Crystal, Symmetry, Case, Theory, Calculated min. direct gap [eV]
ordered Ge1.5Si1.5N4, "C2, no. 5", ε_biax = +4.5% in the (100) plane, PBE0@PBE, 4.736
Hg3Zn3SeTe5, P3m1, +1.5% biaxial strain in the (0001) plane, HSE06 hybrid DFT, 0.560
BiSbO4, "Cmmm, no. 65", +0.8% [001] uniaxial strain, GW (G₀W₀@PBE), 2.665
cubic double perovskite MoZnSr2O6, -, +2% [001] uniaxial strain, HSE03, 3.470